DFT results

[HSE06] baddeleyite-type HfO2, pair made of Cu in an interstitial position and Hf-site In, charge state +1, total spin 1/2, approximate point group C1: total spin population on the Cu atoms = 0.65 electrons, total spin population on the Hf atoms = 0.00 electrons, total spin population on the In atoms = 0.00 electrons, total spin population on the O atoms = 0.36 electrons
[HSE06 ΔSCF on r²SCAN+rVV10 geometries] SiO2(101) (α-cristobalite, single SiOH: 4.9 nm⁻²), Ga atom (in C2H6GaO3; bonded to O and C, and to 2 O of the surface) of the adsorbed product of the step O-GaMe2* + O3 → O-GaMe(OOOMe)* (earlier: GaMe3 binds at O-H and loses Me as CH4), θ = 0.61 nm⁻² (remark: its lab check passed, but had no case like this; its calibration, in a metal, may not carry over; the product may have lower forms): BE(Ga 2p3/2) relative to E_vac of the surface prior to adsorption (single-line experimental calibration) = 1123.60 eV
[harmonic transition-state theory on rev-vdW-DF2] reaction Al(hfac)(CH3)2* → Al(CH3)2* + hfac* on Cu(111), hfac: hexafluoroacetylacetonate (remark: this method missed its lab check on barriers; only an estimate, as no saddle converged): 200 °C forward rate constant, log10(k/s⁻¹) = -3.4, 300 °C forward rate constant, log10(k/s⁻¹) = -0.6, 400 °C forward rate constant, log10(k/s⁻¹) = 1.3, common logarithm of the rate constant of the back reaction in s⁻¹ per site, at 300 °C and unit coverages = 8.5, log10 of the reaction probability per gas-surface collision at 300 °C = -13.4